[DFT (r2SCAN)] Si-site Sb at the symmetric tilt grain boundary with (114) boundary plane and [1-10] tilt axis in C11b MoSi2, solute swapped for a Si atom 0.7 Å from the plane of the boundary, one per 0.81 nm² of boundary area (remark: not checked against measurements): segregation energy relative to a substitutional site in bulk MoSi2 (negative = favorable segregation) = 0.05 eV
[DFT (PBEsol)] P on the Si site at the coincidence interface between tetragonal MoSi2(110) and N-terminated TiN(111), 1 solute per 0.71 nm², 4:9 surface unit cell match, twist angle 0.1°, TiN strain 0.9% and 0.6% (remark: not checked against measurements; an idealized interface, with no sites tried inside the TiN): solute segregation energy to the energetically preferred site from a substitutional site in bulk MoSi2 (negative if bound) = -0.49 eV